{"compound": "LaYO3", "space_group": "P6/mmm", "system": "N substituting for O, 1 in 18", "method": "r²SCAN+D3(BJ)-ATM", "net spin magnetic moment per cell [μB]": 1, "largest local spin magnetic moment μ_spin [μB]": 0.758}
{"compound": "CoPt3", "space_group": "Pmmm, orthorhombic", "measured": "CoPt3 (Cu3Au type, Pm-3m): ordered moment 1.64 μB (for Co, atomically ordered)", "method": "DFT-HSE06", "average DOS within approximately ±0.2 eV of the Fermi level [states/eV per atom]": 0.615, "electron spin polarization in an energy window around EF [%]": -29.69, "largest local spin magnetic moment μ_spin [μB]": 2.456}
{"compound": "Li7TaO6", "space_group": "R3", "system": "Zn substituting for Li (site 2 of 3), 1 in 14", "method": "r²SCAN+D3(BJ)-ATM", "remark": "doubtful: it includes the strain energy of another functional's geometry", "substitutional energy [eV]": 4.13}
{"compound": "CaMgP2Se6", "space_group": "R3", "system": "sheet, 3 layers", "method": "MGGAC", "harmonic mean of the directional hole effective masses [m_0]": 0.973}
{"compound": "LiBa2Sr2Bi3O12", "space_group": "Fmmm, orthorhombic", "method": "DFT-HSE06", "average electron effective mass [m_0]": 0.34}
{"compound": "GeS2O8", "space_group": "C2/m, monoclinic", "system": "oxygen-site phosphorus (P_O) (site 2 of 3), 1-in-24 replacement", "method": "rVV10", "calculated largest eigenvalue gap in the neighborhood of the Fermi level [eV]": 1.676, "calculated E_gap (HOMO-LUMO) [eV]": 0.464}
{"compound": "IrRh2Pt", "space_group": "P4/mmm, tetragonal", "system": "rhodium-site gold (Au_Rh), 1-in-16 replacement", "method": "DFT (LDA)", "remark": "doubtful: it includes the strain energy of another functional's geometry", "substitutional energy [eV]": 0.95}
{"compound": "TiMo3Te8", "space_group": "Cm, monoclinic", "method": "r²SCAN+rVV10", "average DOS within approximately ±0.4 eV of the Fermi level [states/eV per atom]": 0.427}